{"formula": "InGaZnO4 (amorphous, low density, 5.24 g/cm³)", "case": "Ga atom (bonded to 4 O; 3.77 Å from the defect) at an O vacancy (charge +2; the missing O was bonded to 1 Ga and 3 Zn; nearest metals Zn at 1.8 Å, Ga at 2.0 Å, Zn at 2.8 Å, Zn at 2.8 Å and In at 3.5 Å)", "xc": "r2SCAN", "remark": "not checked against measurements; a learned potential made the glass; includes a lasting rearrangement of the glass; without the cell's charged background, about 0.2 eV higher per unit of positive charge; with the core hole its sign may differ", "initial-state Ga 1s binding-energy shift (relative to its element's mean in the defect-free film) [eV]": 0.07, "initial-state Ga 1s binding-energy shift (relative to the same atom without the defect) [eV]": 0.11}
{"formula": "a-SiO2 (4.1 OH/nm²)", "case": "reaction O-H* + Mo(NtBu)2(NMe2)2 → O-Mo(NtBu)(NHtBu)(NMe2)2* (Mo(NtBu)2(NMe2)2 = bis(tert-butylimido)bis(dimethylamido)molybdenum), 1.45 nm² cell, gas at 10 Pa", "xc": "transition-state theory on HSE06-D3(BJ)//r²SCAN+rVV10", "remark": "r2SCAN+rVV10 missed its lab check on sticking probabilities; a lower path may exist; one patch of a glass that a learned potential made; the adsorbed and transition states count from slightly different forms of the surface; the reference surface relaxed to a lower form; the slab has a lower form; with estimated vibrations", "log10 of the rate constant of the reaction from the adsorbed state in s⁻¹ (250 °C)": 8.1}